sulvanite-type copper vanadium telluride, W at the vanadium position (W_V), 1 of 4 replaced
functional: DFT-PBEsol
substitution energy: 1.80 eV

TaPd6Te [P4/mmm], Cu at the Pd position (CuPd) (next to 8 Pd and 4 Ta), 1 of 24 replaced
functional: DFT-PBEsol
substitution energy: 0.47 eV

MgHg2Zn3Te6 [P3m1], In at the Hg position (InHg) (site 2 of 2), 1 of 8 replaced
functional: PET-OMAD-S (machine-learned potential)
substitution energy: -0.30 eV

Sc8Ru2Al [Cm], W at the Sc position (WSc) (5-fold site), 1 of 24 replaced
functional: rev-vdW-DF2
remark: doubtful: it includes the strain energy of another functional's geometry
substitution energy: 1.75 eV